With optB88-vdW//rev-vdW-DF2, we obtain for the reaction CH3N(CH2)CH2CH2N(CH3)CH3* → CH3N(CH3)CH2CH2NCH3* + CH2* on Al-terminated NiAl(100) (remark: the same calculation in rev-vdW-DF2 missed its lab check; the program warned about an electronic state) an activation barrier relative to the adsorbed reactant of 0.91 eV.
With r2SCAN+rVV10//rev-vdW-DF2, we obtain for the reaction CN* → C* + N* on Al/Cu-terminated η2-CuAl(001) (axes b < c < a) (remark: the same calculation in rev-vdW-DF2 missed its lab check) an activation barrier relative to the adsorbed reactant of 3.01 eV.
With optB88-vdW//rev-vdW-DF2, we obtain for H2_ad → 2 H_ad on Mo(321) with a preadsorbed Br layer of 7.2 atoms nm⁻² (A = 1.11 nm²) (remark: the same calculation in rev-vdW-DF2 missed its lab check on clean surfaces' barriers) an activation barrier relative to the adsorbed reactant of 0.14 eV, an activation energy of the reverse reaction from the separately adsorbed products of 1.39 eV, an ETS − E(gas-phase reactant) of -0.04 eV and a TS energy shift, covered minus clean surface, gas-referenced of 0.32 eV.
With RPBE//rev-vdW-DF2, we obtain for Hf(NH2)F3(a) → Hf(NH2)F2(a) + F(a) on HfN(100)-Hf/N an activation barrier relative to the adsorbed reactant of 1.03 eV.
Calculations on the reaction ZrCpCl3* → ZrCpCl2* + Cl* on Si-terminated ZrSi2(021) (axes c < a < b) with r2SCAN+rVV10//rev-vdW-DF2 (remark: the same calculation in rev-vdW-DF2 missed its lab check; the barrier may be too low, as DFT didn't follow the whole path) yield an activation barrier relative to the adsorbed reactant of 0.12 eV and an ETS − E(gas-phase reactant) of -1.42 eV.
With RPBE//rev-vdW-DF2, we obtain for the Ni(CO)4* → Ni(CO)3* + CO* step on a mixed Ni/Si-terminated NiSi(111) slab carrying 2.6 co-adsorbed N(CH3)2 per nm² (A = 1.16 nm²) (remark: the layer rearranges into a higher form than its reference, and a lower one may exist; the reactant is unbound in this method, so this means little) an activation barrier relative to the adsorbed reactant of 1.88 eV.
Calculations on the reaction AlH(CH3)2* → Al(CH3)2* + H* on Al-terminated RuAl(100) precovered with 2.5 Me-amd per nm² (1.61 nm² cell, Me-amd: N,N'-dimethylacetamidinate) with RPBE//rev-vdW-DF2 yield an activation barrier relative to the adsorbed reactant of 0.97 eV, an activation energy of the reverse reaction from the separately adsorbed products of 0.31 eV and an ETS − E(gas-phase reactant) of 0.79 eV.
Calculations on the reaction Cu(dmap)2* → Cu(CH3N(CH3)CH2C(CH3)O)(dmap)* + H* on Al-terminated θ-CuAl2(001) precovered with 2.7 C2H5 per nm² (1.83 nm² cell, dmap: 1-dimethylamino-2-propoxide) with optB88-vdW//rev-vdW-DF2 (remark: the same calculation in rev-vdW-DF2 missed its lab check on clean surfaces' barriers; the surface itself rearranges; an adsorbed state may be short-lived; further bonds break past the saddle) yield an activation barrier relative to the adsorbed reactant of 1.53 eV.